Crystal, Symmetry, Case, Functional, Elastic strain energy [meV atom⁻¹], Mean biaxial stress (tension positive) [GPa]
Cu2CdSnS2Se2, #5, under biaxial strain of -0.75% in the (001) plane, r2SCAN+rVV10, 0.678, -0.642